When the recoil ejection of HfCl3 from the surface of clean amorphous HfO₂ after replacing O with 2 Cl at 7.5 nm⁻² (kick along the outward normal to the group HfCl3 as a whole, which has 3 Hf-Cl bonds to the surface and whose Hf lies 1.39 Å below the highest atom, 1.19 nm² cell at 0 K) is calculated with r2SCAN molecular dynamics (remark: not checked against measurements; a learned potential made the glass), the estimated outward kinetic energy of the ejected HfCl₄ after a recoil of 4.456 eV is 0.82 eV, the estimated outward kinetic energy of the ejected HfCl₄ after a recoil of 4.612 eV is 1.19 eV, the estimated outward kinetic energy of the ejected HfCl₄ after a recoil of 5.29 eV is 2.25 eV, the estimated outward kinetic energy of the ejected HfCl₄ after a recoil of 5.581 eV is 2.73 eV and the estimated outward kinetic energy of the ejected HfCl₄ after a recoil of 9.302 eV is 6.78 eV.